Calculated properties

CaEuI<sub>4</sub> (P2/m) by r2SCAN+rVV10 => site moments (Eu) 6.93 μB
B2 MnNi by r2SCAN => site moments (Mn) 3.78 μB, site moments (Ni) 1.02 μB [measured: MnNi (tetragonal, P4/mmm): ordered moment = 4 μB (for Mn, 0 K)]
CsHg<sub>2</sub>PuBr<sub>8</sub> (P-1) by r2SCAN+rVV10 => site moments (Pu) 4.79 μB
Fe<sub>2</sub>AlO<sub>4</sub> spinel (Fd-3m) by r2SCAN => site moments (Fe) 3.75 μB, site moments (O) 0.22 μB
GdYCBr<sub>2</sub> (P3m1) by r2SCAN+rVV10 => site moments (Gd) 6.95 μB, site moments (C) -0.10 μB
La<sub>3</sub>Fe<sub>2</sub>O<sub>10</sub> (C2/m) by r2SCAN => site moments (Fe) 2.24 μB
Ba<sub>2</sub>RuIrSi<sub>2</sub> (P-4m2) by r2SCAN+rVV10 => site moments (Ba) 0.07 μB
AgMn4O8 (I4/m) by r2SCAN+U => site moments (Mn) 2.92 μB
BaCoSi (P4/nmm) by r2SCAN+rVV10 => site moments (Ba) 0.05 μB
Sr<sub>3</sub>FeRhO<sub>7</sub> (I4mm) by r2SCAN => site moments (Fe) 3.09 μB, site moments (Rh) 0.59 μB
Ti<sub>4</sub>Mn<sub>2</sub>N (Fd-3m) by r2SCAN => site moments (Mn) 2.80 μB, site moments (N) 0.09 μB
C<sub>20</sub>H<sub>28</sub>N<sub>8</sub>Na<sub>2</sub>NiO<sub>6</sub> (P-1) by r2SCAN+rVV10 => site moments (Ni) 1.65 μB